DFT results

Calculations on B6P2AsSb3 in P3m1 (-2.4% biaxial strain in the (10-10) plane, other dimensions held) with HISS yield a calculated Eg (direct) of 1.432 eV, an energy relative to the unstrained structure of 21.22 meV atom⁻¹ and a ⟨σ∥⟩ (tension positive) of -10.20 GPa.
Calculations on K3MoNaO8W in #156 (+0.5% strain applied along the [11-20] axis) with hybrid DFT (HSE06) yield a calculated band gap of 6.32 eV.
With DFT (PBEsol), we obtain for epsilon1-Cu3Ge in Pmmn (-1% uniaxial strain along [001]) a mean density of states in a window of roughly ±0.2 eV centred on EF of 0.270 states/eV per atom, an energy relative to the unstrained structure of 0.357 meV atom⁻¹ and an applied uniaxial stress (σ > 0 for tension) of -1.122 GPa.
Calculations on As6Ga5In3P2 in #160 (+1.6% equibiaxial strain in (0001)) with MACE-MPA-0+D3(BJ) (machine-learned potential) yield a lowest q = 0 optical phonon frequency ν_opt (minus sign if imaginary) of 25.09 1/cm.